Computed values

Task: estimate the ωB97M-V/C-PCM//B3LYP-D4 result for the attack of HF2⁻, accompanied by NH4⁺, that cleaves the Si–O bond of Si(OH)F2-OSi(OH)3 (a molecular model of SiO2) in water (1 M pre-complexed etchant, +3 explicit H2O, associative route) (remark: this method missed its lab check; the change with temperature is unreliable).
Answer: lg(k/s⁻¹) per bond from Eyring theory at 80 °C and c(preassociated etchant) = 1 mol/L 6.6

Task: estimate the PBE0-D3(BJ)/SMD//B3LYP-D4 result for the Si–H bond-breaking reaction of Si(OSiH3)2(SiH3)–H, a cluster model for native SiO_x on Si, with HF2⁻(aq) (1 M etchant, 3 more waters treated explicitly, associative channel) (remark: this method missed its lab check; the change with temperature is unreliable; a lower path may exist).
Answer: common logarithm of the transition-state theory (TST) rate per bond per second in 1 molar etchant at 80 °C -4.4

Task: estimate the LC-ωPBE-D3(BJ)/SMD//B3LYP-D4 result for the attack of OH⁻, accompanied by N(CH3)4⁺, that cleaves the Ge–Si bond of Ge(SiH3)(OH)2-SiH3 (a molecular model of SiGe) in water (1 M pre-complexed etchant, +3 explicit H2O, associative route) (remark: this method missed its lab check; the change with temperature is unreliable; ωB97M-V's barriers for Ge and SiGe are far above those from measured etch rates).
Answer: lg(k/s⁻¹) per bond from Eyring theory at 80 °C and c(preassociated etchant) = 1 mol/L -0.5

Task: estimate the ωB97M-V/C-PCM//B3LYP-D4 result for the aqueous oxidation of the Ge-Si bond of GeH2(SiH3)-SiH3 (a cluster model of SiGe) by H2O2 with HF (3 further explicit waters, etchant at 1 mol/L, its parts already together, one-step oxidation) (remark: this method missed its lab check; the change with temperature is unreliable; ωB97M-V's barriers for Ge and SiGe are far above those from measured etch rates).
Answer: lg(k/s⁻¹) per bond from Eyring theory at 80 °C and c(preassociated etchant) = 1 mol/L -7.4

Task: estimate the PBE0-D3(BJ)/SMD//B3LYP-D4 result for F⁻-induced Si–Si bond breaking in water at a Si(OH)F-Si edge position of the H-passivated Si10 cage mimicking Si(100) (1 M etchant, 3 more waters treated explicitly, associative channel) (remark: this method missed its lab check; the change with temperature is unreliable).
Answer: common logarithm of the transition-state theory (TST) rate per bond per second in 1 molar etchant at 80 °C 6.8

Task: estimate the LC-ωPBE-D3(BJ)/SMD//B3LYP-D4 result for the aqueous cleavage of the Si-O bond of Si(OH)2F-OSiH3 (a cluster model of SiO2) by OH⁻ (2 further explicit waters, etchant at 1 mol/L, associative path) (remark: this method missed its lab check; the change with temperature is unreliable).
Answer: common logarithm of the transition-state theory (TST) rate per bond per second in 1 molar etchant at 80 °C 3.9

Q: What does PBE0-D3(BJ)/SMD//B3LYP-D4 give for the aqueous cleavage of the Si-O bond of Si(OH)2F-OSi(OH)3 (a cluster model of SiO2) by HF with H3PO4 (3 further explicit waters, etchant at 1 mol/L, its parts already together, associative path) (remark: this method missed its lab check; the change with temperature is unreliable)?
A: The lg(k/s⁻¹) per bond from Eyring theory at 80 °C and c(preassociated etchant) = 1 mol/L is 4.8 and the lg(k/s⁻¹) per bond from Eyring theory at 160 °C and c(preassociated etchant) = 1 mol/L is 3.9.

Task: estimate the PBE0-D3(BJ)/SMD//B3LYP-D4 result for hydrolytic Ge–Si cleavage facilitated by aqueous F⁻ in a GeH2(SiH3)-SiH3 cluster representing SiGe (3 additional explicit water molecules, 1 M etchant, direct pathway without adduct formation) (remark: this method missed its lab check; the change with temperature is unreliable; rough, as its top isn't a saddle; ωB97M-V's barriers for Ge and SiGe are far above those from measured etch rates).
Answer: common logarithm of the transition-state theory (TST) rate per bond per second in 1 molar etchant at 80 °C -14.3

Task: estimate the r2SCAN-D4/SMD//B3LYP-D4 result for Si-H bond cleavage in SiH2(GeH3)-H (a cluster model of SiGe) by F⁻ in aqueous solution (1 M etchant, 3 more waters treated explicitly, associative channel) (remark: this method missed its lab check; the change with temperature is unreliable).
Answer: common logarithm of the transition-state theory (TST) rate per bond per second in 1 molar etchant at 80 °C -3.2

Task: estimate the PBE0-D3(BJ)/SMD//B3LYP-D4 result for the aqueous cleavage of the Si-N bond of SiF3-NHSi(OH)3 (a cluster model of silicon nitride) by HF with H3O⁺ (3 further explicit waters, etchant at 1 mol/L, its parts already together, associative path) (remark: this method missed its lab check; the change with temperature is unreliable; ωB97M-V's Si-N barriers are far below those from measured etch rates).
Answer: lg(k/s⁻¹) per bond from Eyring theory at 80 °C and c(preassociated etchant) = 1 mol/L 5.4

Task: estimate the PBE0-D3(BJ)/SMD//B3LYP-D4 result for acid hydrolysis of the Si–O bond in the SiO2 cluster model Si(OSiH3)F2-OSiH3 by aqueous H3O⁺ (1 M etchant, 3 more waters treated explicitly, associative channel) (remark: this method missed its lab check; the change with temperature is unreliable; probably too high, as the hydronium must stay beside the bond).
Answer: common logarithm of the transition-state theory (TST) rate per bond per second in 1 molar etchant at 80 °C -0.9 and common logarithm of the transition-state theory (TST) rate per bond per second in 1 molar etchant at 160 °C -0.4

Task: estimate the PBE0-D3(BJ)/SMD//B3LYP-D4 result for the NH3-induced splitting of the Si–N bond in a water-solvated silicon nitride cluster (Si(OH)3-NHSiH3) (1 M etchant, 3 more waters treated explicitly, associative channel) (remark: this method missed its lab check; the change with temperature is unreliable; ωB97M-V's Si-N barriers are far below those from measured etch rates).
Answer: common logarithm of the transition-state theory (TST) rate per bond per second in 1 molar etchant at 80 °C -2.1

Q: What does PBE0-D3(BJ)/SMD//B3LYP-D4 give for neutral Si–Ge bond hydrolysis in SiH(SiH3)2–GeH3 (SiGe cluster model) in water (microsolvated by 3 additional waters, in pure water, direct adduct-free channel) (remark: this method missed its lab check; the change with temperature is unreliable; ωB97M-V's barriers for Ge and SiGe are far above those from measured etch rates)?
A: The log10 k (Eyring, per bond, k in s⁻¹, 80 °C, pure water) is -8.3 and the log10 k (Eyring, per bond, k in s⁻¹, 160 °C, pure water) is -5.8.

Q: What does r2SCAN-D4/SMD//B3LYP-D4 give for the aqueous-phase oxidation of GeH2(OH)-SiH3 (a model cluster for SiGe) with H2O2 at the Ge-Si bond (extra explicit H2O: 3, etchant: 1 mol/L, reaction type: multistep oxidation) (remark: this method missed its lab check; the change with temperature is unreliable; ωB97M-V's barriers for Ge and SiGe are far above those from measured etch rates)?
A: The common logarithm of the transition-state theory (TST) rate per bond per second in 1 molar etchant at 80 °C is 1.6.

Q: What does LC-ωPBE-D3(BJ)/SMD//B3LYP-D4 give for wet-chemical Si-H bond oxidation by aqueous HOCl in a Si(SiH3)3-H cluster representing silicon (3 additional explicit water molecules, 1 M etchant, single-step oxidation) (remark: this method missed its lab check; the change with temperature is unreliable; B3LYP-D4 and ωB97M-V disagree, so the saddle may be misplaced)?
A: The common logarithm of the transition-state theory (TST) rate per bond per second in 1 molar etchant at 80 °C is -13.7.

Task: estimate the r2SCAN-D4/SMD//B3LYP-D4 result for the aqueous cleavage of the Si-Si bond of Si(SiH3)2(OH)-SiH3 (a cluster model of silicon) by HF with HCl (3 further explicit waters, etchant at 1 mol/L, its parts already together, associative path) (remark: this method missed its lab check; the change with temperature is unreliable).
Answer: lg(k/s⁻¹) per bond from Eyring theory at 80 °C and c(preassociated etchant) = 1 mol/L -6.4

Q: What does DLPNO-CCSD(T)/CBS//B3LYP-D4 plus ωB97M-V/SMD solvation give for the aqueous cleavage of the Si-O bond of Si(OH)F2-OSiH3 (a cluster model of SiO2) by HF (3 further explicit waters, etchant at 1 mol/L, associative path) (remark: this method missed its lab check; the change with temperature is unreliable)?
A: The common logarithm of the transition-state theory (TST) rate per bond per second in 1 molar etchant at 80 °C is 4.6.

Task: estimate the LC-ωPBE-D3(BJ)/SMD//B3LYP-D4 result for the aqueous Ga(OH)2(H2O)-OGa(OH)2(H2O) + HF + H3O⁺ reaction (Ga–O cleavage, Ga2O3 cluster model) (microsolvated by 3 additional H2O, c(preassociated etchant) = 1 mol/L, entering ligand first adds to the metal center) (remark: this method missed its lab check; the change with temperature is unreliable; the metal has fewer neighbors than in many solids, so may react far more easily than its film; the metal may hold too few waters; ωB97M-V's barriers on metals are below measured ones; forms with a further bridge, which can be much lower, were left out).
Answer: lg(k/s⁻¹) per bond from Eyring theory at 80 °C and c(preassociated etchant) = 1 mol/L 5.5

Task: estimate the ωB97M-V/C-PCM//B3LYP-D4 result for the aqueous cleavage of the Si-O bond of SiF3-OPO(OH)2 (a cluster model of phosphosilicate glass) by acid hydrolysis with H3O⁺ (3 further explicit waters, etchant at 1 mol/L, associative path) (remark: this method missed its lab check; the change with temperature is unreliable; probably too high, as the hydronium must stay beside the bond).
Answer: common logarithm of the transition-state theory (TST) rate per bond per second in 1 molar etchant at 80 °C 5.4 and common logarithm of the transition-state theory (TST) rate per bond per second in 1 molar etchant at 160 °C 4.7

Q: What does ωB97M-V/C-PCM//B3LYP-D4 give for the aqueous cleavage of the In-O bond of In(OH)2(H2O)-OGa(OH)2(H2O) (a cluster model of an oxide of In, Ga, Zn or Sn, such as IGZO or ITO) by HF2⁻ (with 3 extra explicit water molecules and 1 M etchant, route where the new group first attaches to the metal) (remark: this method missed its lab check; the change with temperature is unreliable; the metal has fewer neighbors than in many solids, so may react far more easily than its film; the metal may hold too few waters; ωB97M-V's barriers on metals are below measured ones; forms with a further bridge, which can be much lower, were left out)?
A: The common logarithm of the transition-state theory (TST) rate per bond per second in 1 molar etchant at 80 °C is 5.0.

Q: What does LC-ωPBE-D3(BJ)/SMD//B3LYP-D4 give for neutral Mo–O bond hydrolysis in MoO2(OH)–OMoO2OH (MoO3 cluster model) in water (+3 explicit H2O, pure H2O, hydrolysis) (remark: this method missed its lab check; the change with temperature is unreliable; rough, as its top isn't a saddle; the metal has fewer neighbors than in many solids, so may react far more easily than its film; the metal may hold too few waters; ωB97M-V's barriers on metals are below measured ones; forms with a further bridge, which can be much lower, were left out)?
A: The log10 k (Eyring, per bond, k in s⁻¹, 80 °C, pure water) is 8.0 and the log10 k (Eyring, per bond, k in s⁻¹, 160 °C, pure water) is 6.9.

Task: estimate the PBE0-D3(BJ)/SMD//B3LYP-D4 result for Ge-H bond cleavage in Ge(SiH3)2(OH)-H (SiGe cluster model) by aqueous HF (1 M etchant, 3 more waters treated explicitly, associative channel) (remark: this method missed its lab check; the change with temperature is unreliable; ωB97M-V's barriers for Ge and SiGe are far above those from measured etch rates).
Answer: common logarithm of the transition-state theory (TST) rate per bond per second in 1 molar etchant at 80 °C -6.0

Task: estimate the ωB97M-V/C-PCM//B3LYP-D4 result for the aqueous cleavage of the Si-Ge bond of Si(OSiH3)3-GeH3 (a cluster model of SiGe under its native oxide) by HF (3 further explicit waters, etchant at 1 mol/L, associative path) (remark: this method missed its lab check; the change with temperature is unreliable; ωB97M-V's barriers for Ge and SiGe are far above those from measured etch rates).
Answer: common logarithm of the transition-state theory (TST) rate per bond per second in 1 molar etchant at 80 °C -2.4

Q: What does PBE0-D3(BJ)/SMD//B3LYP-D4 give for the scission of the Si-N bond of Si(NHSiH3)3-NH2 (a Si3N4 model cluster) by H2F3⁻ in aqueous solution (1 M etchant, 3 more waters treated explicitly, associative channel) (remark: this method missed its lab check; the change with temperature is unreliable; ωB97M-V's Si-N barriers are far below those from measured etch rates)?
A: The common logarithm of the transition-state theory (TST) rate per bond per second in 1 molar etchant at 80 °C is 7.1.

Q: What does ωB97M-V/C-PCM//B3LYP-D4 give for the bond-cleaving attack of HF, accompanied by H3PO4, on the Si–N bond of the Si3N4 cluster model Si(OH)3-NHSiH3 in water (1 M pre-complexed etchant, +3 explicit H2O, associative route) (remark: this method missed its lab check; the change with temperature is unreliable; ωB97M-V's Si-N barriers are far below those from measured etch rates)?
A: The lg(k/s⁻¹) per bond from Eyring theory at 80 °C and c(preassociated etchant) = 1 mol/L is 3.8 and the lg(k/s⁻¹) per bond from Eyring theory at 160 °C and c(preassociated etchant) = 1 mol/L is 3.5.

Q: What does LC-ωPBE-D3(BJ)/SMD//B3LYP-D4 give for the reaction in which H2O2 oxidizes the Si-Si bond of the silicon model cluster Si(SiH3)2(OH)-SiH3 in water (extra explicit H2O: 3, etchant: 1 mol/L, reaction type: multistep oxidation) (remark: this method missed its lab check; the change with temperature is unreliable)?
A: The common logarithm of the transition-state theory (TST) rate per bond per second in 1 molar etchant at 80 °C is -6.5.

Task: estimate the LC-ωPBE-D3(BJ)/SMD//B3LYP-D4 result for HF2⁻ attack on Zn(OH)(H2O)2–OGa(OH)2(H2O) with Zn–O bond rupture in water (molecular model of indium, gallium, zinc or tin oxides such as IGZO or ITO) (with 3 extra explicit water molecules and 1 M etchant, route where the new group first attaches to the metal) (remark: this method missed its lab check; the change with temperature is unreliable; the metal has fewer neighbors than in many solids, so may react far more easily than its film; the metal may hold too few waters; ωB97M-V's barriers on metals are below measured ones; forms with a further bridge, which can be much lower, were left out).
Answer: common logarithm of the transition-state theory (TST) rate per bond per second in 1 molar etchant at 80 °C 10.0

Task: estimate the ωB97M-V/C-PCM//B3LYP-D4 result for the aqueous cleavage of the Al-O bond of Al(OH)2(H2O)-OSi(OH)3 (a cluster model of a silicate of Al) by two HF (microsolvated by 3 additional H2O, c(preassociated etchant) = 1 mol/L, entering ligand first adds to the metal center) (remark: this method missed its lab check; the change with temperature is unreliable; the metal has fewer neighbors than in many solids, so may react far more easily than its film; the metal may hold too few waters; ωB97M-V's barriers on metals are below measured ones; forms with a further bridge, which can be much lower, were left out).
Answer: lg(k/s⁻¹) per bond from Eyring theory at 80 °C and c(preassociated etchant) = 1 mol/L 6.0

Q: What does ωB97M-V/C-PCM//B3LYP-D4 give for the aqueous cleavage of the Si-O bond of Si(OSiH3)2Cl-OSiH3 (a cluster model of SiO2) by water (helped by H3PO4) (3 further explicit waters, etchant at 1 mol/L, associative path) (remark: this method missed its lab check; the change with temperature is unreliable)?
A: The common logarithm of the transition-state theory (TST) rate per bond per second in 1 molar etchant at 80 °C is -2.6 and the common logarithm of the transition-state theory (TST) rate per bond per second in 1 molar etchant at 160 °C is -1.9.

Q: What does r2SCAN-D4/SMD//B3LYP-D4 give for aqueous-phase Si–O bond scission by H2O in the Si(OH)3–OB(OH)2 cluster model of borosilicate glass (microsolvated by 3 additional waters, in pure water, associative channel) (remark: this method missed its lab check; the change with temperature is unreliable)?
A: The log10 k (Eyring, per bond, k in s⁻¹, 80 °C, pure water) is 1.7 and the log10 k (Eyring, per bond, k in s⁻¹, 160 °C, pure water) is 1.9.

Task: estimate the PBE0-D3(BJ)/SMD//B3LYP-D4 result for the aqueous cleavage of the Si-N bond of Si(NHSiH3)(NH2)2-NH2 (a cluster model of silicon nitride) by water (helped by H3PO4) (3 further explicit waters, etchant at 1 mol/L, associative path) (remark: this method missed its lab check; the change with temperature is unreliable; ωB97M-V's Si-N barriers are far below those from measured etch rates).
Answer: common logarithm of the transition-state theory (TST) rate per bond per second in 1 molar etchant at 80 °C 8.3 and common logarithm of the transition-state theory (TST) rate per bond per second in 1 molar etchant at 160 °C 8.8

Q: What does LC-ωPBE-D3(BJ)/SMD//B3LYP-D4 give for the aqueous cleavage of the B-N bond of B(OH)2-NHBH2 (a cluster model of boron nitride) by F⁻ (3 further explicit waters, etchant at 1 mol/L, associative path) (remark: this method missed its lab check; the change with temperature is unreliable)?
A: The common logarithm of the transition-state theory (TST) rate per bond per second in 1 molar etchant at 80 °C is -6.5.